Simulation summary

Formula  Space group  System  Functional  Remark  Result  measured
ScPtGaAl  -  (110) film, about 12 Å thick (on the ordered crystal's own axes), with Lu for the outermost Sc  PBEsol  -  average nearest-neighbor distance 2.577 Å; thickness between the outermost atoms 10.58 Å; substituent–host NN distance in the slab 2.779 Å  -
chalcopyrite BCuSe2  -  iodine atom occupying a selenium lattice site (I_Se), 1 in every 16 substituted  r²SCAN  -  net spin magnetic moment per cell 1 μ_B; maximum spin magnetic moment on a single atom 0.237 μ_B  -
Fe2Ge  -  (10-10) film, thickness ≈ 11 Å  PBEsol  -  net magnetization 1.43 μ_B/atom  -
orthorhombic Au4GeZn  #70  (100) face, 9.4 Å slab  PBEsol  -  surface energy 0.61 J/m2  -
monoclinic Al2N8Si3Zn3  #6  oxygen atom occupying a nitrogen lattice site (O_N) (site 6 of 8), 1 in every 16 substituted  HSE06  -  DOS within ~0.4 eV of E_F 0.149 states/eV per atom  -
orthorhombic CrTi5  #65  (100) face, 6.7 Å slab  r²SCAN  -  average nearest-neighbor distance 2.573 Å; distance between the top and bottom atomic planes of the slab 4.623 Å; minimum atomic pair distance r_min 2.434 Å  -
tetragonal Hf4N4V  #87  (110) face, 19.5 Å slab  r²SCAN  -  vacuum work function 2.84 eV  -
orthorhombic Fe2OSe2Sr  #59  phosphorus atom occupying a selenium lattice site (P_Se), 1 in every 8 substituted  r²SCAN+rVV10  not the ground state  net spin magnetic moment per cell 32.95 μ_B; maximum spin magnetic moment on a single atom 3.396 μ_B  -
hexagonal B6NbSc2  #191  -  WC  -  DOS within ~0.4 eV of E_F 0.183 states/eV per atom  -
1T-VSe2  P-3m1  -  rVV10  -  lattice parameter a 3.416 Å; c lattice constant 6.180 Å; mass density 5.554 g cm⁻³; average nearest-neighbor distance 2.520 Å; mean Se–neighbor distance (3 nearest neighbors) 2.520 Å  a = 3.355, c = 6.134 Å (CdI2 type)
hexagonal Ag3Cu  #187  (11-20) face, 8.4 Å slab  HSE06  doubtful: it includes the strain energy of another functional's geometry  surface energy 0.92 J/m2  -
rhombohedral C2CaCoO6  #148  neutral calcium-on-cobalt antisite (Ca_Co), 40-site supercell  PBEsol  -  net spin magnetic moment per cell 9 μ_B; maximum spin magnetic moment on a single atom 2.549 μ_B  -
monoclinic C2CsN5  #15  (001) face, 9.0 Å slab  r²SCAN+SOC  doubtful: it includes the strain energy of another functional's geometry  surface energy 0.08 J/m2  -
HfTaSi  P4/nmm  (100) surface, 11.3 Å film  HISS  -  DOS within ~0.2 eV of E_F 0.434 states/eV per atom  -
monoclinic I3Re  #11  chlorine atom occupying an iodine lattice site (Cl_I) (site 3 of 6), 1 in every 18 substituted  r²SCAN+rVV10  -  ΔE_sub -0.75 eV  -
monoclinic CaGa8Ni4  #12  germanium atom occupying a gallium lattice site (Ge_Ga) (site 3 of 4), 1 in every 16 substituted  HSE06  -  DOS within ~0.4 eV of E_F 0.268 states/eV per atom  -